First-principles data

- bare m-HfO<sub>2</sub>(001) surface, surface O atom (bonded to 2 Hf, and to Si of the adsorbate; 0.1 Å above the adsorbate-free surface's top heavy atom) beside intact adsorbed Si2H6, coverage 0.95 per nm²: r²SCAN on r²SCAN+rVV10 geometries (remark: the surface is metastable, as it has a lower form; at best metastable, as a reacted form is lower; a bond of the surface opens) Bader effective charge of oxygen in the ground state -1.48 e, final-state Bader charge of O, including the core-hole charge -0.89 e
- monoclinic zirconia [P2<sub>1</sub>/c, monoclinic], complex formed by Ga substituting for Zr and an O vacancy defect, charge -3, on the O site with 3 Zr at 2.05 to 2.16 Å, atom: O with 1 Ga at 1.89 Å and 2 Zr at 2.07 to 2.16 Å, 1.9 Å from the defect: r2SCAN meta-GGA ground-state partial charge on oxygen from Bader analysis -1.30 e, O Bader charge variation ΔQ with respect to the perfect lattice 0.00 e